First-principles data

| Compound | Symmetry | System | Theory | Mean distance to the nearest neighbour [Å] | Distance between the film's outermost nuclei [Å] | Shortest distance between two atoms [Å] |
|---|---|---|---|---|---|---|
| AgCu₂La₈(110) slab | C2/m | 9.9-Å-thick slab | r2SCAN meta-GGA | 2.934 | 9.388 | 2.806 |
| AuFe₂Rh(100) slab | I4/mmm | 3.8-Å-thick slab | GGA-PBEsol | 2.520 | 2.430 | 2.469 |
| Ni₂P₃Ti₄(010) slab | Amm2 | 21.4-Å-thick slab | r2SCAN meta-GGA | 2.377 | 20.29 | 2.211 |
| In₂PdSc(001) slab | Cmcm | 7.3-Å-thick slab | r2SCAN meta-GGA | 2.793 | 6.290 | 2.727 |